{"formula": "cobalt zirconium silicide Co2ZrSi2", "sg": "I4/mmm", "case": "cobalt-site indium, doped with 10% indium", "xc": "HSEsol", "density of states within about 0.4 eV of the Fermi energy [states/eV per atom]": 0.344}
{"formula": "MoVS3Se", "sg": "Pmm2", "case": "Bi substituting for S (site 2 of 3), 1 in 12", "xc": "HISS", "density of states within about 0.4 eV of the Fermi energy [states/eV per atom]": 0.310}
{"formula": "intermetallic Y2PdAu3Ga4", "sg": "P-4m2", "case": "neutral gold-on-yttrium antisite, 30 atoms per supercell", "xc": "HSE06", "density of states within about 0.4 eV of the Fermi energy [states/eV per atom]": 0.345}
{"formula": "intermetallic MoPt2", "sg": "C2/m", "xc": "PBEsol", "density of states within about 0.4 eV of the Fermi energy [states/eV per atom]": 0.590}
{"formula": "manganese iron lead silicide Mn4Fe2PbSi", "sg": "P-4m2", "xc": "SOGGA11", "remark": "doubtful", "density of states within about 0.4 eV of the Fermi energy [states/eV per atom]": 0.991, "spin polarisation near the Fermi level [%]": 45.53, "maximum atom-resolved spin moment [Bohr magnetons]": 2.740}
{"formula": "intermetallic Mg6ZnGa", "sg": "I4/mmm", "case": "gallium-site thallium, substitution level 1/5", "xc": "r2SCAN-L", "remark": "doubtful", "density of states within about 0.4 eV of the Fermi energy [states/eV per atom]": 0.375}
{"formula": "magnesium lanthanum yttrium oxide MgLa2YO", "sg": "P4/mmm", "case": "oxygen-site sulfur, substitution level 1/6", "xc": "HISS", "density of states within about 0.4 eV of the Fermi energy [states/eV per atom]": 0.714}
{"formula": "intermetallic TiCuAl5", "sg": "Cm", "xc": "mBEEF", "density of states within about 0.4 eV of the Fermi energy [states/eV per atom]": 0.545}
{"formula": "Ga7AlN5P3", "sg": "P3m1", "case": "As substituting for N (site 5 of 5), 1 in 15", "xc": "vdW-DF2", "density of states within about 0.4 eV of the Fermi energy [states/eV per atom]": 0.048}
{"formula": "yttrium scandium boride YScB4", "sg": "P6/mmm", "case": "neutral yttrium vacancy, 24 atoms per supercell", "xc": "HSE06", "density of states within about 0.4 eV of the Fermi energy [states/eV per atom]": 0.179}
{"formula": "strontium zinc antimonide SrZn3Sb3", "sg": "R-3", "case": "neutral zinc-on-antimony antisite, 28 atoms per supercell", "xc": "HSE06", "density of states within about 0.4 eV of the Fermi energy [states/eV per atom]": 0.180}
{"formula": "yttrium copper silicide Y2Cu3Si", "sg": "Pmm2", "case": "silicon-site aluminum, substitution level 1/4", "xc": "PBEsol", "density of states within about 0.4 eV of the Fermi energy [states/eV per atom]": 0.594}
{"formula": "magnesium vanadium oxide MgV2O4", "sg": "I4_1/amd", "case": "vanadium-site nickel, substitution level 1/8", "xc": "r2SCAN", "density of states within about 0.4 eV of the Fermi energy [states/eV per atom]": 0.458, "spin polarisation near the Fermi level [%]": -10.86, "maximum atom-resolved spin moment [Bohr magnetons]": 1.639}
{"formula": "cubic Laves phase TiCr2", "xc": "PBEsol", "density of states within about 0.4 eV of the Fermi energy [states/eV per atom]": 0.651}
{"formula": "Nb2Mn3Rh", "sg": "P63/mmc", "case": "neutral Nb-on-Rh antisite, 36-atom cell", "xc": "HSE12s", "density of states within about 0.4 eV of the Fermi energy [states/eV per atom]": 0.721}
{"formula": "intermetallic ScAg3Zn2", "sg": "P6_3/mmc", "xc": "optPBE-vdW", "density of states within about 0.4 eV of the Fermi energy [states/eV per atom]": 0.517}